DFT results

Crystal	Symmetry	System	Functional	Result
Cd2Al3GaTe8	C2	-	M06-2X	calculated direct band gap 4.728 eV
BeTiIrGa	F-43m	-	HSE06 hybrid DFT	calculated direct band gap 1.338 eV; direction-averaged hole mass mh (harmonic mean) 0.467 mₑ
Cu2GaAlTe2Se2	C2	-	r2SCAN meta-GGA	calculated direct band gap 0.858 eV
CsS3	P-1	-	HSE06 hybrid DFT	calculated direct band gap 2.736 eV
CdZrN2	I41/amd	-	r2SCAN meta-GGA	calculated direct band gap 2.008 eV
TiZrSnS6	R3	at the lattice parameters of TiVSnS6	r2SCAN+rVV10	calculated direct band gap 0.993 eV
Hf2ZrSnS8	P1	P = 1 GPa	GW (G0W0@r2SCAN)	calculated direct band gap 1.682 eV
Ba2SrTi3O9	Cm	+1.5% [001]/[100] shear strain	optB88-vdW	calculated direct band gap 2.371 eV
Zr4N2O5	I4cm	-1% biaxial strain in the (110) plane	HSE06 hybrid DFT	calculated direct band gap 3.743 eV
Mg2ZrTiO6	R3	biaxially strained by +2.4% in the (11-20) plane, cell otherwise fixed	GW (G0W0@PBEsol)	calculated direct band gap 5.711 eV
HfSeTe	I2_12_12_1	-	GW (G0W0@r2SCAN)	calculated direct band gap 2.893 eV; 50th-percentile optical transition energy 5.630 eV
AuCl3 (gold(III) chloride)	P2_1/c	+0.75% (001) biaxial strain	HSE06+D3(BJ)	calculated direct band gap 2.526 eV; 50th-percentile optical transition energy 6.033 eV